Simulation summary

According to DFT-r2SCAN, CdIn2SnO6 (space group P-6m2) (keeping the CdIn2GeO6 lattice) has a calculated band gap of 0.00 eV.
At the DFT-PBEsol level, La3Si2N3O4 (space group I-4m2) shows a calculated smallest direct gap of 1.775 eV.
At the DFT (LDA) level, CdZnSSe (space group P3m1) (+1% biaxial strain in the (0001) plane) shows an energy relative to the unstrained cell of 1.499 meV/atom and a mean in-plane stress, positive in tension of 1.168 GPa.
At the DFT-PBEsol level, CuMn2S4 (space group Fd-3m) (at 1.5 GPa) shows a net moment of 0.71 μB/atom.
According to DFT-PBEsol, Sr2CeWS6 (space group P4/mmm) has a spin polarisation near the Fermi level of -0.49 %.
At the DFT-PBEsol level, ZrNbN2 (space group P4/mmm) shows a bulk modulus of 298 GPa.
At the DFT-PBE level, Mg4CBr4 (space group I4/mmm) (at 1.5 GPa) shows a calculated smallest direct gap of 0.995 eV.
At the DFT-PBE level, Cs2LiMnC6N6 (space group Fm-3m) shows a largest spin moment on one atom of 1.802 μB.
At the DFT-PBEsol level, BaCaTi2O6 (space group P4/mmm) (+1.5% biaxial strain in the (001) plane) shows a lattice constant a of 3.977 Å, a lattice constant c of 7.748 Å, a density of 5.003 g/cm³, a mean distance to the nearest neighbour of 2.110 Å, a shortest distance from Ti to its first shell of neighbours of 1.878 Å and a longest distance from Ti to its first shell of neighbours of 1.996 Å.
At the DFT-PBE level, Sn3SSe2 (space group P-3m1) (on the lattice of Pb3SSe2) (remark: doubtful) shows a shear modulus (Hill average) of 26.53 GPa, a Young's modulus (Hill average) of 63.75 GPa, an elastic constant C11 of 68.84 GPa, an elastic constant C12 of 16.40 GPa, an elastic constant C13 of 21.74 GPa and an elastic constant C33 of 62.71 GPa.
According to DFT (LDA), ordered GaTe0.5Se0.5 (space group P-6m2) (under biaxial strain of +2.4% in the (0001) plane) has a volume of 27.2 Å³/atom.
At the DFT (LDA) level, B2 TaW shows a density of states within about 0.4 eV of the Fermi level of 0.699 states/eV per atom.
According to DFT-PBE, 4H-carborundum (under biaxial strain of +1.2% in the (0001) plane) has a calculated smallest direct gap of 3.365 eV. Experimentally, unstrained SiC (3C, F-43m) has a smallest direct gap of 6.0 eV (298 K).
At the DFT-r2SCAN level, scheelite-type silver pertechnetate (space group I4_1/a) (at 3 GPa) shows a calculated smallest direct gap of 1.711 eV.
At the DFT-PBEsol level, HfVNbN3 (space group Imm2) (keeping the HfTiNbN3 lattice) shows a mean distance to the nearest neighbour of 2.128 Å and a mean distance from the V site to its 6 nearest neighbours of 2.178 Å.
At the DFT-r2SCAN level, LiFeHf2F11 (space group C2/m) shows a net moment of 0.27 μB/atom.